Mo4ReS9Te in Cm
functional: HSEsol
magnetization M: 0.04 μB/atom